Calculated properties

crystal & space group & theory & lowest optical phonon frequency at Γ (imaginary shown as negative) [cm^-1] \\
\hline
Cu$_2$In & #15 & PBEsol & 46.28 \\